{"compound": "monoclinic ordered Ga0.75Al0.25P", "space_group": "Cm", "system": "+2% biaxial strain in the (010) plane", "method": "r²SCAN", "remark": "doubtful", "electron band mass [m₀]": 0.35}